{"compound": "I₂Mg₃Te₂", "space_group": "Pmn2₁", "method": "r2SCAN+rVV10, for one domain at 0 K", "size of the longitudinal piezoelectric coefficient d along c [pC/N]": 12.2}
{"compound": "Al2Ti3Si2O13", "space_group": "P31m", "method": "r2SCAN, for one domain at 0 K", "size of the longitudinal piezoelectric coefficient d along c [pC/N]": 1.5}
{"compound": "ordered Sc₀.₅Al₀.₅N", "space_group": "Pna2₁", "method": "r2SCAN, for one domain at 0 K", "size of the longitudinal piezoelectric coefficient d along c [pC/N]": 46.3}
{"compound": "γ-MnS", "space_group": "P63mc", "method": "r2SCAN+rVV10, for one domain at 0 K", "size of the longitudinal piezoelectric coefficient d along c [pC/N]": 6.6}
{"compound": "γ-BLiO₂", "method": "r2SCAN, for one domain at 0 K", "size of the longitudinal piezoelectric coefficient d along c [pC/N]": 0.0}
{"compound": "LiMgMoN₄Y", "space_group": "Pc", "method": "r2SCAN, for one domain at 0 K", "size of the longitudinal piezoelectric coefficient d along c [pC/N]": 183.9}
{"compound": "Zr2TiGeO8", "space_group": "I-42m", "method": "r2SCAN, for one domain at 0 K", "size of the longitudinal piezoelectric coefficient d along c [pC/N]": 0.0}
{"compound": "Na₂O₄PRb", "space_group": "Pna2₁", "method": "r2SCAN, for one domain at 0 K", "size of the longitudinal piezoelectric coefficient d along c [pC/N]": 6.0}
{"compound": "BaCdO₄Si", "space_group": "Ama2", "method": "r2SCAN, for one domain at 0 K", "size of the longitudinal piezoelectric coefficient d along c [pC/N]": 0.1}
{"compound": "Ba3La4O9", "space_group": "R3", "method": "r2SCAN, for one domain at 0 K", "size of the longitudinal piezoelectric coefficient d along c [pC/N]": 8.0}
{"compound": "bismuth vanadium oxide Bi₂₄V₂O₄₁", "space_group": "P222", "method": "r2SCAN, for one domain at 0 K", "size of the longitudinal piezoelectric coefficient d along c [pC/N]": 0.0}
{"compound": "lithium magnesium titanium oxide Li₂MgTiO₄", "space_group": "Pmn2₁", "method": "r2SCAN, for one domain at 0 K", "size of the longitudinal piezoelectric coefficient d along c [pC/N]": 30.2}
{"compound": "Na2SnGeBr6", "space_group": "R3", "method": "r2SCAN+rVV10, for one domain at 0 K", "size of the longitudinal piezoelectric coefficient d along c [pC/N]": 49.8}
{"compound": "magnesium aluminum hafnium nitride MgAl₂HfN₄", "space_group": "Pc", "method": "r2SCAN, for one domain at 0 K", "size of the longitudinal piezoelectric coefficient d along c [pC/N]": 16.3}
{"compound": "sodium magnesium chromium oxide Na₂MgCrO₄", "space_group": "Pc", "method": "r2SCAN+U, for one domain at 0 K", "size of the longitudinal piezoelectric coefficient d along c [pC/N]": 24.7}
{"compound": "BaHfK₃Nb₆O₂₁Rb₃", "space_group": "R3", "method": "r2SCAN, for one domain at 0 K", "size of the longitudinal piezoelectric coefficient d along c [pC/N]": 11.0}
{"compound": "BeGeMgN₄Si", "space_group": "Pc", "method": "r2SCAN, for one domain at 0 K", "size of the longitudinal piezoelectric coefficient d along c [pC/N]": 3.3}
{"compound": "C₄Si₃", "space_group": "Pna2₁", "method": "r2SCAN, for one domain at 0 K", "size of the longitudinal piezoelectric coefficient d along c [pC/N]": 0.1}
{"compound": "zinc aluminum titanium nitride ZnAl₂TiN₄", "space_group": "Pc", "method": "r2SCAN, for one domain at 0 K", "size of the longitudinal piezoelectric coefficient d along c [pC/N]": 5.9}
{"compound": "R-phase BiFeO₃", "method": "PBEsol+U, for one domain at 0 K", "size of the longitudinal piezoelectric coefficient d along c [pC/N]": 15.8}
{"compound": "barium zinc oxide Ba₂Zn₅O₇", "space_group": "Cmc2₁", "method": "r2SCAN, for one domain at 0 K", "size of the longitudinal piezoelectric coefficient d along c [pC/N]": 71.0}
{"compound": "Mg₃N₃OTa", "space_group": "R3m", "method": "r2SCAN, for one domain at 0 K", "size of the longitudinal piezoelectric coefficient d along c [pC/N]": 5.0}
{"compound": "B₄Be₃Na₆O₁₂", "space_group": "R3c", "method": "r2SCAN, for one domain at 0 K", "size of the longitudinal piezoelectric coefficient d along c [pC/N]": 1.9}
{"compound": "YAlN2", "space_group": "P3121", "method": "r2SCAN, for one domain at 0 K", "size of the longitudinal piezoelectric coefficient d along c [pC/N]": 0.0}